{"compound": "NbNi2Al intermetallic", "space_group": "P4/mmm", "system": "(110) surface plane, slab thickness = 13.7 Å", "method": "GGA-PBEsol", "work function [eV]": 4.47}
{"compound": "K3NaZn2Sn2 intermetallic", "space_group": "Pm", "system": "neutral vacancy on the K sublattice (V_{K}) (site 3 of 3), periodic cell with 32 atoms", "method": "r2SCAN+D3(BJ)-ATM", "remark": "doubtful: the moment doesn't fit the electron count, so bands are partly filled on this k-mesh", "net spin moment of the cell [μB]": 0.750, "largest spin moment on one atom [μB]": 0.071}
{"compound": "Ru5Rh", "space_group": "C2/m", "system": "(100) surface, 14.1 Å film", "method": "r²SCAN", "work function [eV]": 4.60}
{"compound": "wolframite indium orthotantalate", "space_group": "P2/c", "system": "Pt replacing In (Pt_{In}), 25% Pt substitution", "method": "optB86b-vdW", "remark": "doubtful", "calculated widest gap near the Fermi level [eV]": 1.124}